Simulation summary

r²SCAN gives a triclinic BiZrO4(01-1) slab (P-1, no. 2) (O-terminated, with O and O beneath) a surface energy of 0.7 J/m².
r2SCAN+rVV10 gives monoclinic MgGeO3 (P21/m, no. 11) an exfoliation energy of 29.8 meV/Å², an exfoliation energy of 49 meV/atom, a layer ionisation energy of 8.36 eV and a layer electron affinity of 3.74 eV.
r2SCAN with HSE06 band edges predicts that the point defect Al_Ta in monoclinic AlTaO4 (C2/m, no. 12) has an emission width at 300 K (electron capture at charge -1) of 0.76 eV.
r2SCAN with HSE06 band edges gives the point defect N_S in zinc-blende ZnS (at the allowed chemical potentials that minimize its formation energy) (remark: further charges may be stable) a formation energy with Fermi level at valence band top (charge +2) of 3.09 eV, a formation energy with Fermi level at valence band top (charge +1) of 3.12 eV and a formation energy with Fermi level at valence band top (charge -1) of 3.25 eV.